According to CCSD(T)//ωB97X-D3(BJ), the gas-phase dissociative ionization e⁻ + InF3(C2H4) → InF2(C2H4) + F⁺ + 2 e⁻ (remark: not checked against measurements) has a thermodynamic threshold energy at 0 K of 22.08 eV.
At the RPBE level, a Σ9 [1-10] (11 11 -1)//(-1-11) asymmetrical tilt boundary in FCC Ir (remark: the same calculation in r2SCAN missed its lab check) shows an interfacial energy of the grain boundary of 1.368 J/m².
According to optB88-vdW on rev-vdW-DF2 geometries, an ordered monolayer of the alkene C6H12 (Si-H* + R-CH=CH2 → Si-CH2CH2R*, R = butyl) on H–Si(111) (one H on each surface Si) (3.91 × 10¹⁴ molecules/cm², 2 per cell) (remark: not checked against measurements) has an average reaction energy per adsorbate (uncoated surface and gas as reference, negative = favourable) of -1.79 eV.
At the transition-state theory on HSE06-D3(BJ)//r2SCAN+rVV10 level, the reaction N-H* + Si2H6 → N-SiH3* + SiH4 (first ligand exchange) on β-Si3N4(0001) with 6.0 NH2 and 6.0 NH per nm² (1.50 nm² cell) (remark: r2SCAN+rVV10 missed its lab check on barriers) shows a log10 of the rate constant in s⁻¹ from the adsorbed state at 300 °C of 2.3 and a log10 of the rate constant in s⁻¹ from the adsorbed state at 400 °C of 3.8.